Calculated properties

At the DFT-r2SCAN level, Ni2GaO4 in Fd-3m, No. 227 shows a magnetization M of 0.43 μ_B/atom.

According to the Boltzmann equation for a metal (on r2SCAN's electron-phonon coupling, with PBEsol's spin-orbit correction), AcMg2Ag4 in I4/mmm (spin-orbit: if heavy) has a resistivity due to phonon scattering at room temperature, calculated with the r2SCAN functional and any correction for spin-orbit interaction of 19.02 μΩ-cm, a phonon-limited resistivity at room temperature along the most conductive direction (r2SCAN, with any spin-orbit correction) of 17.91 μΩ-cm, a resistivity anisotropy ρ_max/ρ_min (r2SCAN, with any spin-orbit correction) of 1.10, a r2SCAN electron mean free path at room temperature, including any spin-orbit correction of 8.1 nm, an electron momentum relaxation time at room temperature (Drude model) of 10.6 fs and an electrical resistivity of a square nanowire 8 nm wide at room temperature (r2SCAN, with any SOC correction) of 31.9 μΩ-cm.

At the DFT-r2SCAN level, a Th4OsCSb2(10-13) slab in P-3m1, No. 164 shows a vacuum work function of 3.72 eV.

At the r2SCAN+U level, Cr12O17 in C2, No. 5 shows a ρ_calc of 5.13 g/cc and an energy relative to the most stable decomposition products of 60 meV per atom.

According to DFT-r2SCAN, MgSc2Hf2TiN6 in C2/m, No. 12 has a calculated electronic band gap of 0.00 eV.

According to DFT-r2SCAN, the (10-10) surface of ZnBe31O32 in P3m1 has a γ_surf of 1.44 J/m2.

According to DFT-r2SCAN, CdZnSn2GeTe5 in R3m has a bulk elastic modulus of 37 GPa.

At the DFT-r2SCAN level, Bi3Ti3O11 in P2/c, No. 13 shows a calculated electronic band gap of 0.40 eV.

According to r2SCAN+U, Zn3Mn5O8 in P-4 has a magnetization M of 0.00 μ_B/atom.

According to HSE06, on the structure from r2SCANh, of the electrons alone, at long wavelengths, orthorhombic calcium titanate has a refractive index n (HSE06) of 2.244 and an optical birefringence from the HSE06 hybrid functional of 0.008. In the lab, it shows a refractive index of 2.3 (perovskite) and a size of the birefringence of 0.002 (perovskite, orthorhombic, single crystal, at 589 nm).

According to r2SCAN+rVV10, ordered W0.875Mo0.125Se2 in P-6m2, No. 187 has a G of 38 GPa and a Young's modulus of 91 GPa.

According to DFT-r2SCAN, the (401) surface of NbMo6N4 in C2/m has a vacuum work function of 3.54 eV.

At the DFT-r2SCAN level, Cd4Si2O7F2 in P2_1/c, No. 14 shows a formation energy of -2.25 eV per atom.

According to Boltzmann equation in r2SCAN, Pb3SeS2 in I4/mmm, No. 139 (temperature: 300) has a mean relative phonon linewidth at room temperature (BTE, r2SCAN) of 29.99 %.

At the Boltzmann equation in the hybrid HSE06 level, Lu2MoO6 in P2/c, No. 13 (temperature: 300) shows an average lattice thermal conductivity at room temperature (HSE06) of 3.72 W/(m·K), a smallest principal value of the HSE06 BTE lattice thermal conductivity tensor at room temperature of 3.21 W/(m·K), a κ_L,max/κ_L,min at room temperature (HSE06, BTE) of 1.38, a mode-averaged phonon linewidth normalized by frequency at room temperature with the HSE06 hybrid functional of 2.5 % and a coherence fraction κ_C/κ_L at room temperature (HSE06, BTE) of 14.40 %.

At the HSE06, on the structure from HSEsol level, K3V4O10(BO3) in P3, No. 143 shows an ion-clamped dielectric constant from the HSE06 hybrid functional of 3.46.